Calculated properties

Calculations on Sc2RuPdC (P4/mmm) with r²SCAN yield an optical absorption per unit volume of a small spherical particle in water between 400 and 700 nm of 21 μm²/μm³ and an optical absorption per unit volume of a small spherical particle in water between 700 and 1350 nm of 7.7 μm²/μm³.